1. (001)-oriented anatase TiO2 after surface hydroxylation (4.7 × 10¹⁴ terminal OH groups/cm²), surface Ti atom (bonded to 4 O, and to O of the adsorbate; 1.6 Å below the adsorbate-free surface's top heavy atom) beside intact adsorbed butanal, coverage = 0.78/nm2: r2SCAN ΔSCF on r2SCAN+rVV10 geometries (remark: the real surface's full reconstruction is left out; at best metastable, as a reacted form is lower; a bond of the surface opens; less sure for a transition metal in a compound) Ti 2p3/2 chemical shift referenced to the substrate's own Ti 2p3/2 line -0.35 eV, ΔBE_initial(Ti 2p3/2) vs. substrate peak -0.61 eV, final-state contribution to the Ti 2p3/2 core-level shift relative to the substrate peak 0.26 eV
2. NH/TiN(111) (1 ML, bulk-continuation N sites), surface Ti atom (bonded to 3 N, and to 2 Cl of the adsorbate; 1.0 Å above the adsorbate-free surface's top heavy atom) beside reacted Cl2 (split into 2 × Cl (on Ti)), coverage = 1.08/nm2: RPBE ΔSCF on r2SCAN+rVV10 geometries (remark: its lab check passed, but had no case like this; an idealized termination; other products may be lower) Ti 2p3/2 chemical shift referenced to the substrate's own Ti 2p3/2 line 0.98 eV